* InSr2Ge [P21/m]: r2SCAN, from the optical spectrum free-carrier plasma energy 2.03 eV
* V2GeC MAX phase: r2SCAN, from the optical spectrum free-carrier plasma energy 4.16 eV
* Sc2BiSe [R-3m]: r2SCAN, from the optical spectrum free-carrier plasma energy 3.64 eV
* InSb2Te4 [R-3m], wavelength: 350, thickness: 10: r2SCAN+rVV10, from the optical spectrum free-carrier plasma energy 2.90 eV
* Ni2LuO4 [Fd-3m]: r2SCAN, from the optical spectrum free-carrier plasma energy 1.64 eV
* NiAs-type SnAu: r2SCAN, from the optical spectrum free-carrier plasma energy 7.39 eV
* PdTiGe [P-62m]: r2SCAN, from the optical spectrum free-carrier plasma energy 1.55 eV
* SnTi2Hf [Cmcm]: r2SCAN, from the optical spectrum free-carrier plasma energy 1.60 eV